tetragonal AsGa$_{4}$NSb$_{2}$ in I$\bar{4}$2m, no. 121 by DFT (PBEsol) -> formation energy -0.07 eV per atom
LaLuY2O6 in Pm by DFT-LDA -> formation energy -3.89 eV per atom
tetragonal AgBaGaGe$_{2}$ in I$\bar{4}$m2, no. 119 by r2SCAN meta-GGA -> formation energy -0.39 eV per atom
monoclinic Cu$_{2}$K$_{2}$SSe in C2/m, no. 12 by r²SCAN+D4 -> formation energy -0.81 eV per atom